First-principles data

beta-silicon nitride, complex of Al at the Si position and C at the N position, charge +1, spin 1/2, on the N site with 3 Si at a mean 1.73 Å, about C1 symmetry, nucleus: Si with 4 N at 1.67 to 1.96 Å, 2.86 Å from the atom with the most spin by hybrid DFT (HSE06) (remark: the isotropic part lacks core polarization) => eigenvalue of A(²⁹Si) closest to zero -24.9 MHz, ²⁹Si principal hyperfine coupling constant (intermediate in magnitude) -25.7 MHz, ²⁹Si principal hyperfine coupling constant of largest magnitude -36.4 MHz